DFT results

We ran r2SCAN ΔSCF on r2SCAN+rVV10 geometries on a surface Hf atom (bonded to 6 O, and to I of the adsorbate; 1.3 Å below the adsorbate-free surface's top heavy atom) beside reacted HI (split into I (on Hf) and H (on O)) on clean monoclinic HfO2(-111) surface (areal coverage of 0.76 per square nanometer) (remark: its lab check passed, but had no case like this; other products may be lower; less sure for a transition metal in a compound) and found that its Hf 4f7/2 chemical shift referenced to the substrate's own Hf 4f7/2 line is 0.01 eV, its Hf 4f7/2 XPS shift due to initial-state effects, measured from the substrate's own peak is 0.07 eV and its final-state (screening) contribution to the Hf 4f7/2 binding energy shift from the substrate line is -0.06 eV.